Calculated properties

an isolated W adatom on Cu(110) under 1.5% biaxial tensile strain was studied in DFT-PBEsol (remark: not checked against measurements; the adatom is metastable, as it's lower once it enters or rearranges the surface; functionals disagree on its spin), where its hopping diffusion barrier in the second easiest direction equals 2.136 eV and its barrier for exchange with a surface atom equals 0.120 eV.

a free-standing (101) slab of polar orthorhombic (Pca21) Hf₀.₅Zr₀.₅O₂ with 8 cation layers (c-axis polarization, alternating hafnium and zirconium planes, HCl uptake of 3 per 37 Å² per side) was studied in r²SCAN+rVV10 (remark: not checked against measurements; it may have no barrier to the lower form; only metastable), where its mean bond length of OH bound to 2 cations (at the polarization's negative face) equals 2.11 Å, its mean Bader charge of OH bound to 2 cations (at the polarization's negative face) equals -0.66 e, its mean bond length of H2O bound to 1 cation (at the polarization's negative face) equals 2.28 Å and its mean Bader charge of H2O bound to 1 cation (at the polarization's negative face) equals 0.01 e.

Si-site Mg at the 90° C-core Shockley partial in SiC (F4̄3m) (Burgers vector 1/6⟨112⟩, line along ⟨110⟩, glide plane (111), core structure: glide set, with the double-period reconstruction, one defect per 12.3 Å of line) was studied in DFT-r2SCAN (remark: this method missed its lab check in Si), where its binding energy to the dislocation (positive if they attract, Fermi level 0.52 eV above the valence band) equals 1.88 eV and its binding energy to the dislocation (positive if they attract, Fermi level 1.72 eV above the valence band) equals 1.10 eV.

The reaction HF(g) → HF(surface, split or whole) on α-quartz SiO₂(0001) with 9.7 F per nm², after adsorption of 5.6 HF per nm² (periodic surface cell, 1.44 nm² in area) was studied in rev-vdW-DF2//r²SCAN+rVV10 (remark: not checked against measurements; a rebuilt layer, which a real surface needn't reach), where its mean reaction energy (from zero up to this coverage) equals -0.53 eV and its mean reaction energy (from 4.2 per nm² up to this coverage) equals -0.55 eV.

A surface Mg atom (bonded to 5 O, and to Cl of the adsorbate; 0.1 Å above the adsorbate-free surface's top heavy atom; one of 3 alike) beside intact adsorbed SiHCl3 on bare, unpassivated (100) MgO (adsorbed at an areal density of 0.71/nm²) was studied in PBEsol ΔSCF on r²SCAN+rVV10 geometries (remark: its lab check passed, but had no case like this; a bond of the surface opens), where its core-level Mg 2p3/2 binding-energy shift (relative to the substrate's own line) equals 0.73 eV.

Within r²SCAN+rVV10, the reaction Hf-O + HCl → Hf-Cl + H-O of one molecule with one Hf-O bond in amorphous phase of Hf₂Si₂O₅N₂ (attack on Hf bonded to 2 N and 3 O, at one 2.04 Å bond chosen for a low-energy TS, the leaving O linking 3 Hf with angles of 100° and 143° to that bond) (remark: a learned potential made the glass; the molecule splits at another bond first; the attacked bond doesn't fully break) is found to have a computed gap of the cell at Γ (in the product) of 2.90 eV.

Within PBEsol on r²SCAN geometries, a single interstitial Zr atom in a-Ru₈₀P₂₀ (largest-void insertion with ionic relaxation, mean of the per-site values) (remark: not checked against measurements; a learned potential made the glass; other atoms move most in some hops) is found to have a solution energy at the easiest hop's saddle (against bulk Zr) of 1.21 eV.

Within ωB97M-V/SMD//B3LYP-D4 with 12 explicit outer waters, aqueous [Y(C6H4O2)2(H2O)4]⁻ (square antiprismatic, singlet, ligand bound by 4 phenolic O; ligand, in any protonation state: catecholate) is found to have a total intrinsic atomic orbital charge on the outer waters of -0.33 e.